Calculated properties

Task: estimate the ωB97X-D3(BJ) result for the gas-phase abstraction Cu(P(CH3)3)Cp + CH3 → Cu(P(CH2)(CH3)2)Cp + CH4.
Answer: entropy of activation at 298 K with respect to the free reactants (doublet channel, 1 bar standard state) -135.7 J/(mol K) and zero-point vibrational energy contribution to the enthalpy of activation from separated reactants along the doublet path -2.8 kJ mol⁻¹

Q: What does ωB97X-D3(BJ) give for gaseous Ta(CH3)3(PH2)Cl?
A: The permanent dipole moment is 2.05 D.

Q: What does r2SCAN+rVV10 give for the etch step (*N)2SiF2 + HF(g) → (*N)SiF3 + *NH (HF breaking the Si-N back bond; once the site has reacted with 1 HF) on amorphous Si3N4 with 4.3 NH2 and 4.3 NH per nm² (at the Si that starts bonded to F at 1.59, F at 1.61, N at 1.73 and N at 1.75 Å, whose 1.73 Å bond breaks, 1.16 nm² cell) (remark: a proton is already shared or passed in the adsorbed state; one patch of a glass that a learned potential made; one site of one small amorphous model; the surface is metastable, as it has a lower form)?
A: The zero-point energy correction to the barrier relative to the adsorbed reactant is -0.02 eV and the change in zero-point energy upon adsorption, before reaction is 0.06 eV.

Task: estimate the r2SCAN+rVV10 result for a single Al adatom on Mo(110), with half a layer of O in threefold hollows (2×1) (including any reaction with the surface) (remark: this method missed its lab check; it reacts with the surface, and a lower structure may well be missing).
Answer: −E$_{ads}$, relative to the free atom (positive for stable adsorption) 3.56 eV